[r2SCAN with semicore states] non-crystalline InGaZnO4 formed by cooling at 3 kelvin per picosecond, Zn atom (bonded to 4 O at 1.95 to 2.06 Å), non-defective cell, melt-quench realization 5 (remark: such values missed their lab check; a learned potential made the glass; the sign means little, as η is near 1): C_Q (e²qQ/h) of ⁶⁷Zn = 14.6 MHz